rhombohedral NiSb15Si16Te48 (0001) in R3, #146 was studied in r2SCAN+rVV10, where its γ_surf equals 0.15 J m-2.
Within DFT-r2SCAN, hexagonal Sr3GaN3 (0001) in P63/m, #176 is found to have a valence band maximum below the vacuum level of 3.54 eV.
Within DFT-r2SCAN, Y3Pt4Si4 in Immm is found to have a volume per atom of 17.7 A^3/atom.
Within DFT-r2SCAN, CaF2-type platinum dialuminide is found to have a ρ_calc of 8.06 g/cm^3, an E_compound − E_competing phases of -32 meV per atom, an E_coh of 5.26 eV atom⁻¹ and a density of states at the Fermi level of 0.38 per eV per atom. In the lab, PtAl2 (Fm-3m) shows a density of 7.963 g/cm³ (X-ray).
Within DFT-r2SCAN, tetragonal UMg3Ir4 in P4/mmm, #123 is found to have a volume per atom of 16.1 A^3/atom.
Within r2SCAN, harmonic, tetragonal AuAlS2 in I-42d, #122 is found to have a lowest zone-center optical phonon frequency from r2SCAN (imaginary modes shown as negative) of -51 cm-1, a highest optical phonon frequency at the Gamma point calculated with r2SCAN without LO/TO splitting of 445 cm-1, a lowest cell-doubling phonon frequency (r2SCAN, negative if imaginary) of -23 cm-1, a most negative vibrational frequency with the r2SCAN meta-GGA (0 if all frequencies are real) of -51 cm-1 and a maximum phonon energy ħω_max (r²SCAN) of 489 cm-1.
weberite-type Sm3TaO7 in C2221, #20 was studied in DFT-HSE06 (remark: 4f levels left out), where its calculated band gap equals 5.12 eV.
The (211) surface of Ag2CdSnTe4 in I-42m was studied in r2SCAN+rVV10, where its γ_surf equals 0.43 J m-2.